First-principles data

Sr₂Au₃Pb in R-3m
functional: PET-OMat-S (machine-learned potential)
minimum optical phonon frequency ω_min at the Γ point (imaginary modes negative): 24.76 cm^-1

Ag2CdSnSTe3 in Cm, -1% uniaxial strain along [010]
functional: PET-OMat-S (machine-learned potential)
minimum optical phonon frequency ω_min at the Γ point (imaginary modes negative): 28.91 cm^-1

SrCaPt₂Cd in Imm2
functional: PBEsol
minimum optical phonon frequency ω_min at the Γ point (imaginary modes negative): 74.97 cm^-1

ScIn₂Al in P4/mmm
functional: PBEsol
minimum optical phonon frequency ω_min at the Γ point (imaginary modes negative): 92.60 cm^-1
phonon resistivity ρ_ph perpendicular to c at T = 300 K: 11.52 μΩ-cm
ρ_c (phonon-limited, 300 K): 13.19 μΩ-cm
electron-phonon interaction constant lambda: 0.364
electronic mean free path at T = 300 K: 11.23 nm

Li₂RhO₂F in P-3m1
functional: optB88-vdW
minimum optical phonon frequency ω_min at the Γ point (imaginary modes negative): 124.5 cm^-1

AuAl₃As₂Se₂ in P-4m2
functional: PBEsol
minimum optical phonon frequency ω_min at the Γ point (imaginary modes negative): -27.34 cm^-1

MnCo₃Ga₄ in P4/mmm
functional: PBEsol
minimum optical phonon frequency ω_min at the Γ point (imaginary modes negative): 91.88 cm^-1

CaReF6 in R-3, +1% biaxial strain in the (11-20) plane
functional: PBEsol
minimum optical phonon frequency ω_min at the Γ point (imaginary modes negative): 20.63 cm^-1

Ca₃BiBrCl₂ in P4/mmm
functional: vdW-DF2
minimum optical phonon frequency ω_min at the Γ point (imaginary modes negative): -26.14 cm^-1

TaCoGe in P4/nmm, +1.5% uniaxial strain along [001]
functional: HSE06
minimum optical phonon frequency ω_min at the Γ point (imaginary modes negative): 90.24 cm^-1

R-niobia
functional: HISS
minimum optical phonon frequency ω_min at the Γ point (imaginary modes negative): 132.6 cm^-1

L12 CrPd₃, +4.5% shear strain between [110] and [001]
functional: PBEsol
remark: not the ground state
minimum optical phonon frequency ω_min at the Γ point (imaginary modes negative): 140.2 cm^-1

GaAl₃P₂Bi₂ in R3m, +0.75% biaxial strain in the (0001) plane
functional: r2SCAN
minimum optical phonon frequency ω_min at the Γ point (imaginary modes negative): 31.67 cm^-1

TaCoIr₂ in I-4m2
functional: PET-OMat-S (machine-learned potential)
minimum optical phonon frequency ω_min at the Γ point (imaginary modes negative): 104.0 cm^-1

Pb₅CdSe₃Te₃ in P3m1
functional: r2SCAN
minimum optical phonon frequency ω_min at the Γ point (imaginary modes negative): 24.25 cm^-1

MgZnSe₂ in Pmc2₁
functional: PBEsol
minimum optical phonon frequency ω_min at the Γ point (imaginary modes negative): 47.36 cm^-1
mean high-frequency relative permittivity: 5.873
lattice thermal conductivity at 300 K, averaged over x, y and z: 9.776 W/(m K)
Tr(κ_L)/3 at 300 K with zero isotopic mass variance: 10.18 W/(m K)
long-wavelength index of refraction (isotropic average): 2.423